Task: estimate the r²SCAN result for a free-standing [10-10] nanowire (d = 0.65 nm) of Pt-Al compound Pt₂Al₃ in P-3m1, no. 164 (15 atoms per repeat, as Al9Pt6).
Answer: share of the bulk's bonds lost in the ideal cut (bonds of up to 3.09 Å) 35 % and share of undercoordinated atoms in the ideal cut 93 %

Q: What does r²SCAN give for a free-standing [001] nanowire (d = 0.98 nm) of Ta₂Si (ditantalum silicide) in I4/mcm, no. 140 (24 atoms per repeat, as Ta16Si8)?
A: The share of the bulk's bonds lost in the ideal cut (bonds of up to 3.16 Å) is 24 % and the share of undercoordinated atoms in the ideal cut is 71 %.